First-principles data

* rocksalt BaTe: MACE-MPA-0 (machine-learned potential) formation energy -1.81 eV/atom; vs observed: formation enthalpy = -269.6 kJ/mol
* Rb2KCsI2Br2 in I-4m2: PBEsol+D3(BJ) energy of mixing from CsRb3I2Br2 and CsK3I2Br2 in the I4/mmm structure 3.221 meV/atom
* In4SbAs3 in P-43m: HSE theoretical band gap 0.24 eV
* tetragonal Zr2Cu: DFT-LDA density of states within about 0.2 eV of the Fermi level 0.595 states/eV per atom, mean Fermi velocity 4.195 10⁵ m/s